{"compound": "YPS4", "space_group": "I41/acd, #142", "method": "r²SCAN", "m_e* (∥ ab) [m₀]": 2.1, "electron effective mass along [001] [m₀]": 1.5}
{"compound": "CsVP2O7", "space_group": "P21/c, #14", "method": "r²SCAN+U", "electron effective mass along [001] [m₀]": 4.9, "electron effective mass along b [m₀]": 8.2}
{"compound": "SrGa2O4", "space_group": "I-42d", "method": "r²SCAN", "m_e* (∥ ab) [m₀]": 0.37, "electron effective mass along [001] [m₀]": 0.34}
{"compound": "CaAt2", "space_group": "P-3m1, #164", "method": "r²SCAN+rVV10", "m_e* (∥ ab) [m₀]": 0.51, "electron effective mass along [001] [m₀]": 2.9}
{"compound": "Y2Ag2TeSe3", "space_group": "Cm, #8", "method": "r²SCAN+rVV10", "effective electron mass at 9° to the c direction [m₀]": 0.36, "electron effective mass at 9° from the normal to the bc plane [m₀]": 0.43, "electron effective mass along b [m₀]": 0.99}
{"compound": "CsK4Br5", "space_group": "Immm", "method": "r²SCAN+rVV10", "electron effective mass along the a axis [m₀]": 0.39, "electron effective mass along b [m₀]": 0.39, "electron effective mass along [001] [m₀]": 0.40}
{"compound": "UNpCl6", "space_group": "R-3, #148", "method": "r²SCAN+U", "m_e* (∥ ab) [m₀]": 30, "electron effective mass along [001] [m₀]": 21}
{"compound": "RbAgThTe3", "space_group": "Cmcm, #63", "method": "r²SCAN+rVV10", "electron effective mass along the a axis [m₀]": 0.47, "electron effective mass along b [m₀]": 1.5, "electron effective mass along [001] [m₀]": 2.3}
{"compound": "BaTmFe4O7", "space_group": "P21, #4", "method": "r²SCAN+U", "electron effective mass along b [m₀]": 9.0, "[10−1]-direction electron mass [m₀]": 40}
{"compound": "RbTmO2", "space_group": "R-3m, #166", "method": "r²SCAN", "m_e* (∥ ab) [m₀]": 0.53, "electron effective mass along [001] [m₀]": 0.66}
{"compound": "C7H7N2O8Pr", "space_group": "P-1, #2", "method": "r²SCAN+rVV10", "electron mass 3° off the a-axis [m₀]": 2.6, "effective mass of electrons at an angle of 6° to the normal of the ab plane [m₀]": 14, "conduction-band effective mass at 12° to the b direction [m₀]": 41}
{"compound": "Ca3Bi2Te6", "space_group": "R-3m, #166", "method": "r²SCAN+rVV10", "m_e* (∥ ab) [m₀]": 0.38, "electron effective mass along [001] [m₀]": 1.1}
{"compound": "CaUGe2O7", "space_group": "C2, #5", "method": "r²SCAN+U", "electron effective mass along b [m₀]": 10, "effective mass of electrons at an angle of 24° to the normal of the ab plane [m₀]": 11, "m_e* at 6° from [10−1] [m₀]": 45}
{"compound": "NdGeBO5", "space_group": "P21/c, #14", "method": "r²SCAN", "effective electron mass at 7° to the c direction [m₀]": 0.43, "electron effective mass along b [m₀]": 0.55, "electron effective mass at 7° from the normal to the bc plane [m₀]": 0.66}
{"compound": "Dy2Mo3O10(SeO3)2·H2O", "space_group": "P21/m, #11", "method": "r²SCAN", "electron effective mass along b [m₀]": 0.68, "electron effective mass along the a axis [m₀]": 28}
{"compound": "C16H22STi", "space_group": "P-1", "method": "r²SCAN+rVV10", "m_e* at 29° from [10−1] [m₀]": 8.6, "m_e* at 19° from [111] [m₀]": 38}
{"compound": "Sr2PtIrO6", "space_group": "C2/m", "method": "r²SCAN", "m_e* at 25° from [101] [m₀]": 5.0, "electron effective mass along b [m₀]": 7.3, "m_e* at 17° from [10−1] [m₀]": 15}
{"compound": "AcAgS2", "space_group": "P-421m, #113", "method": "r²SCAN+rVV10", "m_e* (∥ ab) [m₀]": 0.34, "electron effective mass along [001] [m₀]": 0.30}
{"compound": "Sr3Cu2Cd2As4", "space_group": "P-3m1, #164", "method": "r²SCAN", "m_e* (∥ ab) [m₀]": 0.31, "electron effective mass along [001] [m₀]": 0.46}
{"compound": "Ba2CeBe2As4", "space_group": "C2/m, #12", "method": "r²SCAN+rVV10", "electron effective mass along b [m₀]": 9.3}
{"compound": "PbCl2-type ThS2", "space_group": "Pnma", "method": "r²SCAN", "electron effective mass along [001] [m₀]": 0.67, "electron effective mass along the a axis [m₀]": 0.71, "electron effective mass along b [m₀]": 1.2}
{"compound": "Rb4Au2IBr", "space_group": "P2/m", "method": "r²SCAN+rVV10", "electron effective mass along b [m₀]": 0.47, "electron effective mass along the a axis [m₀]": 0.51, "electron effective mass perpendicular to the ab plane [m₀]": 0.80}
{"compound": "Cs3Mn3V4O16", "space_group": "P-1, #2", "method": "r²SCAN+U", "electron mass 2° off the a-axis [m₀]": 3.8, "conduction-band effective mass at 5° to the b direction [m₀]": 26}
{"compound": "InGa2AlO6", "space_group": "C2/c", "method": "r²SCAN", "electron effective mass along b [m₀]": 0.28, "effective electron mass at 21° to the c direction [m₀]": 0.30, "electron effective mass at 21° from the normal to the bc plane [m₀]": 0.31}
{"compound": "HgNpSnBr6", "space_group": "P312, #149", "method": "r²SCAN+rVV10", "m_e* (∥ ab) [m₀]": 21, "electron effective mass along [001] [m₀]": 17}
{"compound": "Bi2Sn2O7", "space_group": "Cc, #9", "method": "r²SCAN", "electron effective mass at 10° from the normal to the bc plane [m₀]": 0.42, "electron effective mass along b [m₀]": 0.44, "effective electron mass at 10° to the c direction [m₀]": 0.46}
{"compound": "ZnSnGe2O6", "space_group": "C2/c, #15", "method": "r²SCAN", "effective electron mass at 3° to the c direction [m₀]": 0.54, "electron effective mass along b [m₀]": 1.7, "electron effective mass at 3° from the normal to the bc plane [m₀]": 2.9}
{"compound": "Sr2ZrTe4", "space_group": "Pbam", "method": "r²SCAN+rVV10", "electron effective mass along [001] [m₀]": 0.23, "electron effective mass along the a axis [m₀]": 1.9, "electron effective mass along b [m₀]": 7.4}
{"compound": "Mg2ScWO6", "space_group": "P1, #1", "method": "r²SCAN+U", "effective electron mass at 2° to the c direction [m₀]": 2.2, "m_e* at 8° from [1−10] [m₀]": 25, "m_e* at 10° from [11−1] [m₀]": 42}
{"compound": "RbLiYCl5", "space_group": "C2/c, #15", "method": "r²SCAN+rVV10", "effective electron mass at 3° to the c direction [m₀]": 0.74, "electron effective mass at 3° from the normal to the bc plane [m₀]": 6.4, "electron effective mass along b [m₀]": 26}
{"compound": "NaUSiO5", "space_group": "C2/c", "method": "r²SCAN+U", "electron effective mass along [001] [m₀]": 1.4, "electron effective mass along b [m₀]": 28, "electron effective mass perpendicular to the bc plane [m₀]": 38}
{"compound": "AuSnAsTe3", "space_group": "P21/m, #11", "method": "r²SCAN+rVV10", "electron mass 2° off the a-axis [m₀]": 0.15, "electron effective mass along b [m₀]": 0.18, "effective mass of electrons at an angle of 2° to the normal of the ab plane [m₀]": 0.35}